PET-OMat gives LaEuScZrO6 (P21) (temperature: 2400) a mean linear thermal expansion coefficient from 300 to 2400 K by molecular dynamics with a universal interatomic potential of 14.9 ×10⁻⁶ K⁻¹.